Calculated properties

crystal	space group	case	theory	volume [Å³ per atom]
rhombohedral Y2In2GaN5	R-3m, No. 166	-2.25% biaxial strain parallel to (10-10)	HSE06 hybrid DFT	12.3
cubic HfRuRhGa	F-43m, No. 216	+4.5% biaxial strain parallel to (001)	GGA-PBEsol	15.8
orthorhombic Sn2HfSiO8	Imm2, No. 44	-	GGA-PBEsol	11.1
gallium antimonide-I	-	-	revTPSS	28.7